DFT results

optB88-vdW predicts that a neutral Mg vacancy (VMg) in MgSe2 (Pnnm) (24 atoms/cell) (remark: doubtful) has a net spin magnetisation per cell of 0.000 Bohr magnetons.